Formula; Space group; System; Theory; Remark; Distance between Cd and its nearest neighbor O in the +1 charge state [Å]; Magnitude of the Cd displacement from its lattice site for defect charge +1 [Å]; Distance between Cd and its nearest neighbor O in the -1 charge state [Å]; Magnitude of the Cd displacement from its lattice site for defect charge -1 [Å]
cubic Sc2O3; Ia-3; Cd on Sc's site, on the 8a site with 6 O neighbours at a mean 2.12 Å; HSE06; this charge state isn't settled; 2.17; 0.00; 2.28; 0.00